DFT results

tetragonal Nb1 Ta4 W5 (space group No. 123) was studied in PET-OMat-S (machine-learned potential), where its lowest optical phonon at the zone centre (negative if imaginary) equals 37.79 cm⁻¹.

cubic Li1 Ni1 Pd1 Sc1 (space group No. 216) was studied in PET-OMat-S (machine-learned potential), where its lowest optical phonon at the zone centre (negative if imaginary) equals 123.7 cm⁻¹.

Within DFT-PBEsol, tetragonal Ni6 Si1 Ti1 (space group No. 123) is found to have a lowest optical phonon at the zone centre (negative if imaginary) of 153.8 cm⁻¹.

Within MACE-MPA-0 (machine-learned potential), orthorhombic Co1 Hf2 Sn2 Zr4 (space group No. 38) is found to have a lowest optical phonon at the zone centre (negative if imaginary) of 69.78 cm⁻¹.